When TaNb$_2$V$_2$N$_5$ (R3m, No. 160) (at 2 GPa) is calculated with PBE, the density of states within about 0.2 eV of the Fermi level is 0.637 states/eV per atom.
We ran GFN1-xTB (tight binding) on wurtzite InAs (P6$_3$mc, No. 186) (+2.4% biaxial strain in (11$\bar{2}$0), no Poisson relaxation) and found that its energy relative to the unstrained cell is 11.47 meV/atom and its mean in-plane stress, positive in tension is 2.574 GPa.